{"compound": "1T-tin diselenide", "space_group": "P-3m1", "system": "+5.4% shear strain between [1-100] and [0001]", "observed": "unstrained SnSe2 (trigonal, P-3m1): electron mass = 2.9 m_e (density-of-states)", "method": "r2SCAN+D3(BJ)", "remark": "doubtful", "electron band mass [m₀]": 0.33}
{"compound": "hexagonal LiO", "space_group": "P63/mmc", "system": "+1% uniaxial strain along [11-20], other dimensions held", "method": "PBE", "electron band mass [m₀]": 0.92}
{"compound": "orthorhombic lanthanum tantalate", "method": "PBE", "remark": "doubtful", "electron band mass [m₀]": 2.07}
{"compound": "ordered W0.75Mo0.25Se1.75Te0.25", "space_group": "Cm", "method": "PBE", "remark": "doubtful: the k-points may have missed a band edge, or a crossing of bands", "electron band mass [m₀]": 0.61}
{"compound": "NaGe3P3", "space_group": "Pmc21", "method": "LDA", "electron band mass [m₀]": 0.37}
{"compound": "rosiaite-type lead metaantimonate", "system": "+2.4% biaxial strain in the (10-10) plane, other dimensions held", "method": "r2SCAN+rVV10+SOC", "electron band mass [m₀]": 0.40}
{"compound": "ScBi2GaO6", "space_group": "R-3", "system": "-2% biaxial strain in the (0001) plane", "method": "PBEsol", "electron band mass [m₀]": 0.43}
{"compound": "ZrGeSiO6", "space_group": "P2", "method": "PBE", "electron band mass [m₀]": 0.84}
{"compound": "ordered Ba0.5Ca0.5ZrO3", "space_group": "P4/mmm", "method": "PBEsol", "electron band mass [m₀]": 0.49}
{"compound": "Mg2CdZn3O6", "space_group": "P3m1", "system": "-1% biaxial strain in the (11-20) plane", "method": "PBEsol+D3", "electron band mass [m₀]": 0.25}
{"compound": "BaPbSn2O6", "space_group": "Pmm2", "method": "RPBE", "electron band mass [m₀]": 0.23}
{"compound": "GeSi2", "space_group": "Imma", "system": "at 4.5 GPa", "method": "PBEsol", "remark": "doubtful", "electron band mass [m₀]": 0.27}
{"compound": "Pb2AlTaO6", "space_group": "P4/mmm", "method": "PBEsol", "remark": "doubtful", "electron band mass [m₀]": 0.41}
{"compound": "ordered In0.8Al0.2P0.2As0.8", "space_group": "Cm", "system": "-3% biaxial strain in the (010) plane, other dimensions held", "method": "r²SCAN", "electron band mass [m₀]": 0.07}
{"compound": "ScAlGaN3", "space_group": "Cm", "method": "LDA", "electron band mass [m₀]": 0.29}
{"compound": "AlB3N4", "space_group": "R3m", "system": "at 4.5 GPa", "method": "LAK", "electron band mass [m₀]": 0.48}
{"compound": "zirconium germanate (ZrGeO4)", "space_group": "I41/a", "system": "+2.25% uniaxial strain along [001]", "method": "PBEsol", "electron band mass [m₀]": 0.84}
{"compound": "Pb2NiWO6", "space_group": "Fm-3m", "system": "+1% uniaxial strain along [001]", "method": "r²SCAN", "electron band mass [m₀]": 2.15}
{"compound": "ordered Sn0.5Ge0.25Si0.25O2", "space_group": "I-4", "system": "+0.75% biaxial strain in the (100) plane", "method": "PBEsol", "electron band mass [m₀]": 0.20}
{"compound": "InSc2AlN4", "space_group": "P-4m2", "system": "-0.75% biaxial strain in the (001) plane", "method": "r²SCAN", "electron band mass [m₀]": 0.33}
{"compound": "tin monoxide (SnO)", "system": "freestanding sheet, +3% uniaxial strain along a shortest lattice vector", "method": "PBEsol", "electron band mass [m₀]": 0.98}
{"compound": "ScNbS4", "space_group": "I-4", "method": "PBE+D3(BJ)", "electron band mass [m₀]": 1.52}
{"compound": "TiSiC2", "space_group": "P63mc", "method": "PBEsol", "electron band mass [m₀]": 0.65}
{"compound": "Sr2HfTiO6", "space_group": "I4/m", "method": "PBEsol", "remark": "doubtful", "electron band mass [m₀]": 0.77}